{"formula": "Si vacancy with added 2 H near the interface of SiO2 on 4H-SiC(11-20)", "case": "2.3 Å into the 4H-SiC from interface 1", "xc": "hybrid DFT (HSE06)", "remark": "one site in one model; shallow levels aren't counted; a broken-symmetry spin state", "favoured charge state with the Fermi energy at the 4H-SiC VBM [e]": 0.00, "equilibrium charge state at EF = EC in 4H-SiC [e]": -2}